| compound | space group | method | result |
|---|---|---|---|
| Nb<sub>2</sub>HfCN<sub>2</sub> | P-3m1, #164 | GGA-PBEsol | computed band gap 0.00 eV |
| Hg2SSe | P3m1 | PET-MAD-S 1.6 (machine-learned potential) | volume 27.9 Å³ per atom |